Calculated properties

| Formula | Space group | Case | Functional | Remark | Result |
|---|---|---|---|---|---|
| Sr2GaAl7 | P-4m2 | Li substituting for Ga, 1 in 4 | HSE06 | - | DOS within ~0.4 eV of E_F 0.207 states/eV per atom |
| Ba2CoB2O6 | C2/m | - | r²SCAN | not the ground state | V/N 12.5 Å3/atom |
| CsSc2F7 | Cmmm | titanium dopant on a scandium site (TiSc), 1 in 8 | PBEsol+U | - | computed maximum gap around the Fermi energy 2.739 eV; computed energy gap between occupied and unoccupied states 2.461 eV |
| PtAuAg2 | Pmm2 | neutral silver-site vacancy (VAg) (next to 6 Ag, 2 Au and 4 Pt), 32-atom cell, from the pure elements | r2SCAN+D3(BJ)-ATM+SOC | doubtful: it includes the strain energy of another functional's geometry | E_form 1.24 eV |
| Y2ScGaN | P4/mmm | neutral Ga vacancy, 30-atom cell | LDA | - | DOS within ~0.4 eV of E_F 0.702 states/eV per atom |
| Ta7WC4 | Pm | neutral C interstitial, 24-atom cell, from the pure elements | r²SCAN | - | E_form -0.11 eV |
| HfTiZnGa | I-4m2 | - | AM05 | - | DOS within ~0.4 eV of E_F 0.775 states/eV per atom |
| Ti3Ir2NiInAl2(010) slab | Amm2 | 18.7 Å film | HSE06 | - | computed E_gap 0.00 eV |
| WTi3Mo2C6(100) slab | C2/m | 9.2 Å film | PET-OMat-S (machine-learned potential) | - | specific surface energy 2.66 J/m2 |
| TaVGe(010) slab | Pnma | 3.4 Å film | r²SCAN | - | electron work function 4.07 eV |
| RbKAgP | P21/m | - | HSE06 | - | V/N 30.3 Å3/atom |
| Ru2Ni2Cu3(11-20) slab | R3m | 3.9 Å film | PBEsol | - | electron work function 4.55 eV |
| In4Al3PAs6 | R3m | neutral arsenic-site vacancy (VAs) (site 4 of 6), 42-atom cell, from the pure elements | MACE-MPA-0 (machine-learned potential) | - | E_form 1.64 eV |
| MgNb2Rh3(110) slab | P4/mmm | 8.2 Å film | r²SCAN | - | average nearest-neighbour interatomic distance 2.640 Å; film thickness (nucleus to nucleus) 6.875 Å; shortest interatomic distance 2.571 Å |
| HfS2 | R-3m | two-dimensional structure, 2 layers | LDA | - | EA 5.47 eV |
| NbPtCu | P-6m2 | - | PBEsol | - | elastic modulus C13 107.9 GPa; elastic modulus C33 453.1 GPa; elastic modulus C44 56.55 GPa; Hill-averaged Poisson ratio 0.336; speed of sound (longitudinal, polycrystalline) 5.088 km/s; transverse wave speed c_T in a polycrystalline solid 2.531 km/s |
| anti-K2NiF4-type Ca4Bi2O | - | chlorine dopant on an oxygen site (ClO), 1 in 5 | r2SCAN+D3(BJ)-ATM | - | substitution energy 3.63 eV |
| InAl4P4As | R3m | neutral arsenic-site vacancy (VAs), 40-atom cell | HSE06 | - | computed energy gap between occupied and unoccupied states 0.000 eV |
| Cu2InSn(100) slab | Pmmn | 8.2 Å film | PBEsol | doubtful | DOS within ~0.2 eV of E_F 0.475 states/eV per atom |
| NbCo4Cu | F-43m | neutral cobalt antisite on the copper site (CoCu), 24-atom cell | r²SCAN | - | avg. 1NN radial relaxation around the defect (+ outward, − inward) -0.008 Å; maximum atomic displacement in the host lattice 0.015 Å |
| HfCoNiGa | F-43m | (110) surface, 4.2 Å film | HSE06 | - | net magnetization 0.21 μB per atom |
| YNi6Ge6 | P-31m | neutral nickel-site vacancy (VNi), 39-atom cell, from the pure elements | HSE06 | doubtful: it includes the strain energy of another functional's geometry | E_form 1.08 eV |
| Nb5Cu | P2/m | - | LDA | - | DOS within ~0.4 eV of E_F 1.038 states/eV per atom |
| NiWO4(001) slab | P21/c | 5.0 Å film | r²SCAN | - | E_vac − E_VBM 6.99 eV |